Compound, Space group, Functional, Result
Ge3Si2C, I-4m2, optB86b-vdW, average DOS within approximately ±0.4 eV of the Fermi level 0.073 states/eV per atom
PdN2O6, P21/c, optB88-vdW, theoretical VBM–CBM gap 1.50 eV